First-principles data

When (diisopropylamino)silane adsorbed on bare Mo(110) slab (1.12 nm² cell) is calculated with transition-state theory on r2SCAN+rVV10, the Arrhenius activation energy E$_a$,des for desorption of the intact molecule, T = 250 °C is 3.28 eV, the log10 A (s⁻¹), molecular desorption, 250 °C is 18.6, the base-10 logarithm of the rate constant for desorption of the intact molecule in s⁻¹ at 150 °C is -20.5, the base-10 logarithm of the rate constant for desorption of the intact molecule in s⁻¹ at 250 °C is -13.0, the base-10 logarithm of the rate constant for desorption of the intact molecule in s⁻¹ at 350 °C is -8.0 and the base-10 logarithm of the rate constant for desorption of the intact molecule in s⁻¹ at 450 °C is -4.3.
When a phosphorus–hydrogen defect pair ($\mathrm{P_{Si}}$–$\mathrm{H_{i}}$) in alpha-quartz silica (charge +1, spin 1/2, about C1 symmetry, nucleus: H with 1 O at 0.96 Å, part of the defect, 3.22 Å from the atom with the most spin) is calculated with HSE06 hybrid DFT (remark: this charge is never the stable one), the ¹H A-tensor principal component of least magnitude is -1.14 MHz, the intermediate-magnitude principal value of the ¹H hyperfine tensor is -1.52 MHz and the largest-magnitude principal value of the ¹H hyperfine tensor is 2.61 MHz.